Simulation summary

Calculations on a neutral Ge vacancy (V(Ge)) in trigonal AgAl3Ge2Y3 (space group No. 157) (27-atom cell, from the pure elements) with optPBE-vdW (remark: doubtful: it includes the strain energy of another functional's geometry) yield a formation energy E_f of 2.04 eV.
Calculations on a neutral W-on-Mo antisite defect (W(Mo)) (site 1 of 2) in orthorhombic ordered W0.25Mo0.75Se2 (space group No. 44) (24-atom cell, from the pure elements) with DFT-LDA (remark: doubtful: it includes the strain energy of another functional's geometry) yield a formation energy E_f of 0.38 eV.
Calculations on a neutral Ti vacancy (V(Ti)) (next to 8 Ti) in cubic InTi3 (space group No. 225) (32-atom cell, Ti-rich) with BEEF-vdW (remark: doubtful: it includes the strain energy of another functional's geometry) yield a formation energy E_f of 1.12 eV.
With PET-OMAD-S (machine-learned potential), we obtain for a neutral Sc vacancy (next to 1 B and 5 Cl) in Sc4BBrCl4 (space group C2/m) (30-atom cell, from the pure elements) a formation energy E_f of 2.08 eV.
With HSE06 hybrid DFT, we obtain for a neutral interstitial C atom (C(i)) in orthorhombic Ge4NiPt4Ru (space group No. 38) (30-atom cell, from the pure elements) (remark: doubtful: it includes the strain energy of another functional's geometry) a formation energy E_f of 1.74 eV.
Calculations on a neutral Nb-on-Sn antisite defect (Nb(Sn)) in orthorhombic Ge2Nb5Sn (space group No. 69) (32-atom cell, from the pure elements) with r2SCAN meta-GGA yield a formation energy E_f of 2.10 eV.
With r2SCAN meta-GGA, we obtain for a neutral Nb-on-Co antisite defect (Nb(Co)) in orthorhombic CoNbNiRu (space group No. 47) (32-atom cell, from the pure elements) (remark: doubtful) a formation energy E_f of 0.84 eV.
With DFT (PBEsol), we obtain for a neutral interstitial H atom (H(i)) in trigonal Cs2F6Mo (space group No. 164) (27-atom cell, from the pure elements) a formation energy E_f of 0.88 eV.
With DFT (PBEsol), we obtain for a neutral interstitial Cu atom (Cu(i)) in rhombohedral HNSr2 (space group No. 166) (28-atom cell, from the pure elements) a formation energy E_f of 2.73 eV.
Calculations on a neutral interstitial H atom (H(i)) in tetragonal Ni2Y3Zn (space group No. 123) (24-atom cell, from the pure elements) with OFR2 (remark: doubtful: it includes the strain energy of another functional's geometry) yield a formation energy E_f of -0.55 eV.
Calculations on the neutral S self-interstitial (S(i)) in orthorhombic Pt3Rb2S4 (space group No. 69) (36-atom cell, from the pure elements) with r2SCAN meta-GGA yield a formation energy E_f of 0.48 eV.
With DFT (PBEsol), we obtain for a neutral Y interstitial in Y2PTe (space group R-3m) (28-atom cell, from the pure elements) a formation energy E_f of 4.69 eV.